HSE06 + one-dimensional multiphonon theory predicts that vanadium incorporated on the Al sublattice in sapphire (alumina) (spin-polarized, total moment 0 μB at charge state +2 and 1 μB at charge state +1) (remark: such values missed their lab check badly, and real capture can be far faster) has a hole capture cross section by direct multiphonon emission at 300 K for the defect in charge state +1 of 3.1e-19 cm², a hole capture cross section by direct multiphonon emission at 150 K for the defect in charge state +1 of 4.3e-20 cm², a hole capture cross section by direct multiphonon emission at 450 K for the defect in charge state +1 of 7.5e-19 cm², a Cp (300 K, direct multiphonon capture, defect charge q = +1 before capture) of 2.5e-12 cm³/s and an apparent activation energy Eσ for hole capture at charge +1, from the cross-section near 300 K of 0.06 eV. DFT (r2SCAN) predicts that a Si vacancy near the interface of SiO2 on the polar faces of 4H-SiC (model 4) (1.3 Å into the 4H-SiC from interface 2, the C face, (000-1), of 4H-SiC against SiO2, at a site bonded to 4 C) (remark: one site in one model; the defect moves or rebonds away from this site; includes a wider rearrangement of the stack; its rebonding leaves an atom further out short of a bond; the same calculation in HSE06 missed its lab check) has a spacing of the (q/q−1) and (q+1/q) charge transition levels, U_eff = ε(q/q−1) − ε(q+1/q), at q = -1 of 1.23 eV. r2SCAN with half a core hole gives an O atom (neighbours Zn at 1.86 Å (which has 3 O), Zn at 1.90 Å (4 O), Zn at 1.94 Å (4 O); 3.28 Å from the defect) at an O vacancy (charge 0; the missing O was bonded to 1 In and 3 Zn; nearest metals In at 1.3 Å, Zn at 1.7 Å, Zn at 2.4 Å, Zn at 2.6 Å and Zn at 3.5 Å) in amorphous In-Zn-O with In:Zn = 1:2 (remark: such values missed their lab check; a learned potential made the glass) a ΔE_onset (O K-edge XAS, relative to the same atom without the defect) of -0.94 eV and a change in oxygen K-edge X-ray absorption centroid energy from that of the same atom without the defect of 0.33 eV. r2SCAN+rVV10 gives a C atom (bonded to 3 H and N; one of 6 alike) of intact adsorbed Sb(NMe2)3 on bare Cu(111) (coverage 1.14 per nm²) a minimum C–H bond length of 1.09 Å, a longest C–H bond of 1.10 Å, an internuclear distance of the carbon-nitrogen bond of 1.46 Å and a height above the topmost non-hydrogen atom of the adsorbate-free surface of 2.8 Å.